SiH3SiH2SiH2 adsorbed on Ru/Si-terminated CsCl-type RuSi(110) precovered with 12.3 F per nm², 0.97 nm² cell by rev-vdW-DF2 (remark: the surface itself rearranges; the layer rearranges into a lower form than its reference; an adsorbate has partly split; an adsorbed state may be short-lived; the layer has a lower arrangement that the search missed; may include a further rebuilding of the surface) → shortest bond from adsorbate Si to surface Ru 2.37 Å, shortest bond from adsorbate Si to surface Si 2.70 Å, shortest bond from adsorbate H to surface Ru 1.66 Å, shortest bond from adsorbate H to surface Si 1.85 Å, longest Si-H bond length within the adsorbate 1.88 Å, longest Si-Si bond length within the adsorbate 2.90 Å